Calculated properties

According to r²SCAN ΔSCF, a Zn atom (neighbours O at 1.94 and 1.99 Å; H at 1.59 and 1.74 Å; nearest metal Zn at 2.83 Å; 1.59 Å from the defect) at an O vacancy holding two H (charge 0; as two H on metals; the missing O was bonded to 4 Zn; nearest metals Zn at 1.7 Å, Zn at 2.0 Å, Zn at 2.5 Å, Zn at 3.1 Å and Zn at 3.4 Å) in amorphous In-Zn oxide (In:Zn = 1:3) (remark: not checked against measurements; a learned potential made the glass; includes a lasting rearrangement of the glass) has a Zn 2p BE shift vs. mean Zn BE of the defect-free film of 0.16 eV. According to r2SCAN meta-GGA, an O atom (bonded to 4 In and 1 Zn; 3.06 Å from the defect) at interstitial H (charge -1; as H on metal; nearest metals In at 1.9 Å, In at 1.9 Å, In at 2.5 Å, In at 3.1 Å and In at 3.4 Å) in amorphous In-Zn-O with In:Zn = 2:1 (remark: such values missed their lab check; a learned potential made the glass; the structure isn't a minimum in HSE06; usually not the lowest form at this charge; includes a lasting rearrangement of the glass) has an oxygen-17 quadrupolar coupling C_Q of -1.49 MHz and an asymmetry η_Q of the quadrupole coupling tensor of 0.43. According to ωB97M-V//r²SCAN+rVV10, the ligand transfer F* + AlCl3 → Cl* + AlFCl2, which hands Cl to a top Al atom (originally bonded to 4 F and 2 O) on AlOF in the amorphous phase (periodic surface cell, 1.39 nm² in area) (remark: not checked against measurements; one site of one small amorphous model; the starting site has a lower form) has an energy of the lowest-energy bound state located relative to the separated reactants of -2.32 eV and a ΔE_rxn from the most strongly bound state found to the separated products of 2.37 eV. According to ωB97X-D3(BJ), the gas-phase ligand exchange SnCl2 + Si(CH3)3(N(CH3)2) → Sn(N(CH3)2)Cl + SiCl(CH3)3 has a first reactant's reacting Sn–Cl bond length of 2.35 Å, a Sn–Cl Mayer bond order in the first reactant (reacting bond) of 1.01, a Hirshfeld charge of Sn in the first reactant of 0.49 e, a Si–N interatomic distance for the bond undergoing reaction in the second reactant of 1.74 Å, a BO_Mayer(Si–N) of the reacting bond in reactant 2 of 1.07 and a Hirshfeld charge on Si in the second reactant of 0.41 e. According to RPBE on rescaled r²SCAN geometries, an additional C atom in a-Ru80P20 (in one cell, at the highest saddle of the easiest endless path, with nearby atoms Ru 1.90, Ru 1.91, Ru 1.95, Ru 2.37 Å away, without zero-point energy) (remark: not checked against measurements; for H in metallic glasses such barriers are mostly above the measured ones; a learned potential made the glass) has a permeation activation energy per atom relative to diamond of 1.77 eV and a diffusion barrier of 1.31 eV. At the DFT-LDA level, the Mn-decorated Σ5(001) twist GB in fcc-Cu (replacing Cu, 1.56 solute atoms per nm²) shows a μ(Mn solute) of 3.66 μ_B. At the HISS + one-dimensional multiphonon theory with HSE06 coupling level, the complex formed by antisite gallium on the zinc sublattice and a missing indium atom (Ga_Zn–V_In) in ZnGaInO4 (#10) (ordered-cation cell, In site, coordination number 6 (O), d_avg = 2.19 Å, M = 2 μB (q = +2), M = 1 μB (q = +1)) (remark: the same atoms are lower as another defect; other routes probably dominate; such values missed their lab check badly, and real capture can be far faster) shows a σ_n (direct multiphonon, 300 K, q = +2) of 5.5e-19 cm². According to r²SCAN+rVV10, the band of the skeletal bend at CH bonded to two C and Ru (mixed with the antisymmetric Ru-C stretch of CH bonded to two C and Ru; one mode per cell) at the reacting site after the step N-H* + Ru(EtCp)(dmpd) → N-Ru(EtCp)* + Hdmpd (dmpd = 2,4-dimethylpentadienyl) on β-Si3N4(0001) with 6.0 NH2 and 6.0 NH per nm² (1.5 nm² cell) (remark: the product may have lower forms) has an assigned motion's contribution to the vibrational band of 54 %. At the HSE06 ΔSCF on r²SCAN+rVV10 geometries level, a surface Ti atom (bonded to 5 O, and to O of the adsorbate; 0.8 Å below the adsorbate-free surface's top heavy atom) beside intact adsorbed CoCp(CO)2 on bare anatase TiO2(101) (coverage 0.86 per nm²) (remark: its lab check passed, but had no case like this; less sure, as electrons probably drifted into a level that the hole pulls down; less sure for a transition metal in a compound) shows a titanium 2p3/2 core-electron binding energy shift (ΔCEBE) from the same level in the substrate of -0.25 eV. According to ωB97X-D3(BJ), the gas-phase reaction Al(CH3CH(CH3)O)(CH3)2 + Br → Al(CH3C(CH3)O)(CH3)2 + HBr, an abstraction has a Hirshfeld partial charge on the Al atom of the first product of 0.62 e, a Br-H bond length in the second product (bond formed by the reaction) of 1.42 Å, a Br–H Mayer bond order in the second product (new bond) of 0.99 and a Br Hirshfeld charge (product 2) of -0.10 e. According to DFT-LDA, (Li, Al) co-doped layered hexagonal ZnO with 16.7% Li and 16.7% Al on the cation sites, layers held flat (zero pressure, one Zn32Li8Al8O48 SQS) (remark: not checked against measurements) has a lattice parameter a of 3.357 Å and a lattice parameter c of 4.247 Å. At the harmonic transition-state theory on optB88-vdW//rev-vdW-DF2 level, Co(CH2CHCH2)(CO)3* dissociation to Co(CH2CHCH)(CO)3* + H* at the (0001) surface of cobalt (remark: the same calculation in rev-vdW-DF2 missed its lab check on barriers; a ligand is bound by another atom than usual; it probably has a faster way to split) shows a log10(k_1/s⁻¹), forward step, T = 200 °C of 8.4, a log10(k_1/s⁻¹), forward step, T = 300 °C of 9.2 and a log10(k_1/s⁻¹), forward step, T = 400 °C of 9.8. According to rev-vdW-DF2, solid Os(C7H10)(C6H6) (C7H10 has SMILES CC1=CCCC=C1) (molecular crystal, space group P212121, 4 formula units per primitive cell, hypothetical, built from the Ru analogue's crystal structure with Ru swapped out) (remark: this method missed its lab check on differences between like compounds; probably too high, as the crystal has no thermal expansion or disorder) has a ΔS_subl (T = 298 K, P = 1 bar) of 210 J/(mol K). At the r²SCAN on r²SCAN+rVV10 geometries level, a C atom (bonded to H and 2 C, and to Ir of the surface) of intact adsorbed (1,5-cyclooctadiene)(ethylcyclopentadienyl)iridium on bare Ir(111) (coverage 0.63 per nm²) (remark: partly dissociated, with a bond stretched by over 18%) shows a ground-state Bader charge of C of -0.08 e, a Q_Bader of C (final state, incl. core-hole charge) of -1.03 e and an adsorbate's uptake of Bader electrons in response to core ionisation (overstates the charge transfer) of 0.86. At the PW6B95-D3(BJ)//ωB97X-D3(BJ) level, the reactant complex of the gas-phase oxidative addition Cu(hfac) + HI → CuH(hfac)I (singlet; hfac: hexafluoroacetylacetonate) (remark: not checked against measurements) shows a 298 K enthalpy referenced to the isolated reactants of -79.1 kJ mol⁻¹. According to r²SCAN+rVV10, rs-Al0.75Sc0.25N with 8.33 cation% Ca and 8.33 cation% Hf (zero pressure, one Al28Sc12Hf4Ca4N48 SQS) (remark: this method missed its lab check) has an E − E_wz of 98.3 meV per formula unit.